First-principles data

- Cs$_{2}$CdI$_{2}$Cl$_{2}$ [No. 139], gap: HSE06, wavelength: 589, thickness: 500: an independent-particle absorption spectrum (r2SCAN+rVV10, shifted to HSE06's gap) theoretical height of the onset of absorption above the band gap 0.27 eV, spread of the onset of absorption between polarisations 0.11 eV, absorption coefficient at 589 nm 0.00 per μm, limiting solar efficiency of a film 500 nm thick 0.9 %, refractive index at 589 nm 1.90, birefringence at 589 nm 0.102